{"compound": "C2H2N8O3Pb", "space_group": "C2/c", "method": "r2SCAN+rVV10", "hole effective mass at 10° from the a* axis [mₑ]": 2.3, "hole eff. mass (b direction) [mₑ]": 6.1, "m_h* (10° from c) [mₑ]": 19}
{"compound": "cubic TiTaZn4", "space_group": "F-43m, no. 216", "method": "r²SCAN", "Im ε_inter at ħω = 0.5 eV": 76, "Im ε_inter at ħω = 0.75 eV": 54, "Im ε_inter at ħω = 1 eV": 44, "Im ε_inter at ħω = 1.25 eV": 34, "Im ε_inter at ħω = 1.5 eV": 28, "Im ε_inter at ħω = 2 eV": 19}
{"compound": "CsCrVCl6", "space_group": "P312", "method": "r2SCAN+U+rVV10", "effective density of states for holes at T = 300 K [cm⁻³]": 1.7e+21, "energy separation to the next valence band of the same spin [eV]": 0.00, "energy offset to the valence-band maximum of the other spin channel [eV]": 2.32}
{"compound": "TlFeI3", "space_group": "Pnma", "method": "r2SCAN+U+rVV10 shifted to the HSE06 gap", "zero-frequency electronic refractive index": 2.35, "high-frequency dielectric constant": 5.52, "RI at 589 nm": 2.48, "double refraction at long wavelengths": 0.054, "birefringence at 589 nm": 0.069, "Abbe no.": 13}
{"compound": "Y3Au4Al2", "space_group": "Amm2", "method": "r²SCAN", "Y 4d projected DOS at the Fermi level (states/eV per Y atom)": 1.01, "Au 5d projected DOS at the Fermi level (states/eV per Au atom)": 0.089, "Al 3p projected DOS at the Fermi level (states/eV per Al atom)": 0.63}
{"compound": "triclinic CrCoIr3", "space_group": "P-1, no. 2", "method": "r²SCAN", "Cr 3d projected DOS at the Fermi level (states/eV per Cr atom)": 0.68, "Co 3d projected DOS at the Fermi level (states/eV per Co atom)": 0.79, "Ir 5d projected DOS at the Fermi level (states/eV per Ir atom)": 0.60}
{"compound": "orthorhombic MnIn2Cl4", "space_group": "Pbam, no. 55", "method": "r2SCAN+U+rVV10", "mean Mn Bader volume [Å3]": 11.3, "mean In Bader volume [Å3]": 30.5, "mean Cl Bader volume [Å3]": 27.9}
{"compound": "orthorhombic Sr2Pd2Bi3", "space_group": "Cmcm, no. 63", "method": "r2SCAN+rVV10", "average Bader charge of Sr [e]": 1.36, "average Bader charge of Pd [e]": -0.56, "average Bader charge of Bi [e]": -0.54}